HSE06@PBE predicts that a 2D form of WSeTe has a computed band-gap energy of 1.82 eV. AM05 predicts that B1 ZnO has a conduction-band effective mass of 0.16 mₑ. Measurements on ZnO (hexagonal (C6v), P63mc) find an electron mass of 0.28 m_e (single crystal). SCAN gives Na3VAs2Cl2 [Fmm2] (at 0.5 GPa) a computed minimum direct energy gap of 0.618 eV. EAM (force field) gives Mo12Pt2AgAl [P2/m] (-2% biaxial strain in the (010) plane) an energy difference ΔE with respect to the unstrained lattice of 19.18 meV per atom and a mean in-plane stress (negative in compression) of -9.675 GPa. LAK gives a 2D form of Sb6SSe4Te4 (remark: doubtful: it includes the strain energy of another functional's geometry) an E_f of -0.10 eV atom⁻¹. PBE predicts that La2VCrO6 [P4/mmm] has a N(E) within ~0.2 eV of EF of 0.342 states/eV per atom and a highest spin moment of any atom of 2.623 μB. PW91 gives SnGeSi2O8 [C2] a directionally averaged hole effective mass (harmonic mean) of 3.209 mₑ. PBE gives Sb3GaAs4 [R3m] (on the lattice of In3GaAs4) an average nearest-neighbor distance of 2.747 angstrom and a mean Sb-site bond distance (CN = 4) of 2.801 angstrom. PBEsol predicts that LiAgF2 [C2/m] has a V/N of 11.7 Å³/atom. PBEsol gives ZrNbSi2 [Pmmm] a N(E) within ~0.2 eV of EF of 0.570 states/eV per atom and a mean Fermi velocity ⟨vF⟩ of 5.162 10⁵ m/s. PBEsol predicts that HfTaN2 [Amm2] (+3% uniaxial strain along [001]) has an a of 5.442 angstrom, a unit-cell parameter b of 9.024 angstrom, a c lattice constant of 5.404 angstrom, a theoretical density of 14.55 g/cm³, an average nearest-neighbor distance of 2.206 angstrom and a distance from hafnium to the closest atom in its first coordination shell of 2.216 angstrom. LDA gives Ge2Mn2O5 [P-3m1] a total magnetic moment per atom of 0.63 Bohr magnetons per atom. SevenNet-0 (machine-learned potential) predicts that FePtNi2 [R-3m] has a min. optical phonon freq. at Γ (imag. as negative) of 60.41 cm⁻¹. rigid-ion Morse (force field) predicts that ordered Mg0.25Zn0.75O [P3m1] (+2% uniaxial strain along [0001]) has an energy difference ΔE with respect to the unstrained lattice of 1.360 meV per atom and a uniaxial normal stress (compression negative) of 1.970 GPa. GW (G0W0@PBEsol) predicts that antifluorite K2Te has a computed band-gap energy of 3.52 eV. LDA predicts that ordered RuGe0.25Si0.75 [R3] has a computed minimum direct energy gap of 0.283 eV.